We ran r2SCAN ΔSCF on the complex formed by a Si dopant on a Hf site and an interstitial Li atom in monoclinic hafnium(IV) oxide (P2₁/c) (charge +1, atom: Li with 5 O at 1.90 to 2.08 Å, 1 Si at 2.43 Å and 1 Hf at 2.78 Å, part of the defect) (remark: such values missed their lab check, which had only other elements) and found that its Li 1s core-level shift with respect to Li_Hf in the -3 charge state is 0.66 eV, its initial-state term of ΔE_B(Li 1s) (reference: Li on the Hf site, defect charge -3) is 1.22 eV and its Li 1s XPS shift due to final-state effects (referenced to lithium substituting for hafnium in the -3 charge state) is -0.56 eV.